First-principles data

* amorphous InGaZnO4 of low density (4.75 g/cm³), Zn atom (bonded to 4 O at 1.94 to 2.00 Å), defect-free, quenched sample 6: LAK on r2SCAN geometries (remark: such values missed their lab check; a learned potential made the glass) C_Q (e²qQ/h) of ⁶⁷Zn 10.2 MHz